Simulation summary

Al16Co7Ti6 (Fm-3m, No. 225), neutral Co vacancy defect (VCo) (site 1 of 2), periodic cell with 29 atoms / DFT-r2SCAN / density of electronic states g(E) within roughly 0.4 eV on either side of the Fermi level 0.668 states/eV per atom
Al4LaY5 (110) surface (P4/mmm, No. 123), slab thickness = 10.0 Å / DFT-HSE06 (remark: doubtful: it includes the strain energy of another functional's geometry) / E_surf 1.07 J m⁻²
YRh4B4 (P42/nmc) / HISS / density of electronic states g(E) within roughly 0.4 eV on either side of the Fermi level 0.298 states/eV per atom
CrN4Ti2Zr (R3m, No. 160) / BLYP / magnetic moment per atom 0.26 μB/atom
ZrTi2Pt2NiGe3 (Cm) / DFT-r2SCAN / effective mass of electrons 1.20 m0
Al2HfIr (010) surface (Cmcm, No. 63), slab thickness = 9.6 Å / DFT-PBEsol / E_surf 2.01 J m⁻²
Nb2Si6W (C222, No. 21), Al at the Si position (AlSi) (next to 2 Nb, 9 Si and 3 W), x_Al = 2.08% / DFT-r2SCAN / lattice parameter a 4.722 Å / unit-cell edge length b 8.251 Å / unit-cell parameter c 6.541 Å / ⟨dNN⟩ (dopant site, 14-fold coordination) 2.829 Å / relative change in mean atomic volume 0.252 %
HoVO4 (I41/amd) / TASK / magnetic moment per atom 0.67 μB/atom
Hf3TiCrN4 (Cm) / SevenNet-l3i5 (machine-learned potential) / Hill-averaged shear modulus GH 89.45 GPa / modulus of elasticity (Hill average) 231.4 GPa / highest Gamma-point phonon wavenumber of the calculated cell 565.3 cm⁻¹ / mixing energy relative to Ti4CrN4 and Hf4CrN4 in the I4/m structure 4.460 meV per atom / polycrystalline Poisson's ratio ν (Hill average) 0.293 / longitudinal sound speed in the polycrystalline material 5.335 km s⁻¹
Co4Cr (110) surface (I4/m, No. 87), slab thickness = 7.7 Å / SevenNet-0 (machine-learned potential) / E_surf 2.36 J m⁻²
L12 Ni3Pt (311) surface (Pm-3m, No. 221), slab thickness = 5.4 Å / PET-OMat-S (machine-learned potential) / E_surf 2.25 J m⁻²
Rb2MgZn2Se4 (C2/m) / OFR2 (remark: doubtful: it includes the strain energy of another functional's geometry) / heat of formation -1.08 eV atom⁻¹